DFT results

clean TiN(100) surface, reaction Ru(cymene)(chd) → Ru(cymene)* + chd* (Ru(cymene)(chd) = (1,3-cyclohexadiene)(p-cymene)ruthenium) at a full inhibitor layer of bis(dimethylamino)dimethylsilane (bound by SiMe2(NMe2)2 → SiC4H12N* + C2H6N*; 1.1 per nm²), 1.78 nm² of surface per supercell | rev-vdW-DF2//r2SCAN+rVV10 (remark: not checked against measurements; a spectator ligand has slipped on or left its metal; other bonds change too) | reaction energy from the separated reactants to the adsorbed products: 0.47 eV
W(110) (clean surface), reaction Ru(EtCp)2 → Ru(EtCp)* + EtCp* (Ru(EtCp)2 = bis(ethylcyclopentadienyl)ruthenium) at a full inhibitor layer of butanethiol (bound by BuSH → C4H9S* + ½ H2; 6.1 per nm²), less one molecule per cell,, cell footprint 1.48 nm², gas pressure set to 10 Pa | transition-state theory on r2SCAN+rVV10 (remark: not checked against measurements; a structure isn't fully relaxed; from a constrained structure, not a true saddle; the final products' energy is unknown; the reference layer relaxed to a lower form; with estimated vibrations) | log10 of the site-normalised net rate (s⁻¹) at 150 °C, parallel reactions not considered: -50.8 | log10 of the site-normalised net rate (s⁻¹) at 250 °C, parallel reactions not considered: -41.5 | log10 of the site-normalised net rate (s⁻¹) at 350 °C, parallel reactions not considered: -35.1
Ru(0001) (clean surface), reaction C6H5S* + H2O → PhSH + OH* at a full inhibitor layer of benzenethiol (bound by PhSH → C6H5S* + ½ H2; 1.9 per nm²), 1.57 nm² of surface per supercell | r2SCAN+rVV10 | Bader net atomic charge of the reacting S at the saddle point: 0.00 e | Bader net atomic charge of the reacting O at the saddle point: -1.14 e | Bader net atomic charge of the reacting H at the saddle point: 0.14 e
a-SiO2 (4.1 OH/nm²), reaction O-H* + Ru(tmm)(CO)3 → O-Ru(CO)3(tmm·H)* (Ru(tmm)(CO)3 = tricarbonyl(trimethylenemethane)ruthenium) at a full inhibitor layer of (dimethylamino)dimethyl(3,3,3-trifluoropropyl)silane (bound by SiMe2(C2H4CF3)(NMe2) + H* → SiC5H10F3* + C2H7N; 2.1 per nm²), less one molecule per cell,, cell footprint 1.45 nm², gas pressure set to 10 Pa | transition-state theory on rev-vdW-DF2//r2SCAN+rVV10 (remark: not checked against measurements; one patch of a glass that a learned potential made; the product can fall back, so it assumes a further step that takes 1 s; the slab has a lower form; with estimated vibrations) | log10 of the site-normalised net rate (s⁻¹) at 150 °C, parallel reactions not considered: -10.4 | log10 of the site-normalised net rate (s⁻¹) at 250 °C, parallel reactions not considered: -11.0 | log10 of the site-normalised net rate (s⁻¹) at 350 °C, parallel reactions not considered: -11.6
a-HfO2 (6.7 OH/nm²), reaction [C7H7N]H* + Hf(NMe2)4 → [C7H7N]Hf(NMe2)3* + HNMe2 (Hf(NMe2)4 = tetrakis(dimethylamido)hafnium) at a full inhibitor layer of p-toluidine (bound by toluidine + OH* → C7H8N* + H2O; 4.2 per nm²), less one molecule per cell,, cell footprint 1.19 nm², gas pressure set to 10 Pa | transition-state theory on r2SCAN+rVV10 (remark: not checked against measurements; an unconfirmed saddle; one patch of a glass that a learned potential made; other bonds change too; with estimated vibrations) | log10 of the site-normalised net rate (s⁻¹) at 150 °C, parallel reactions not considered: -19.6 | log10 of the site-normalised net rate (s⁻¹) at 250 °C, parallel reactions not considered: -17.0 | log10 of the site-normalised net rate (s⁻¹) at 350 °C, parallel reactions not considered: -15.3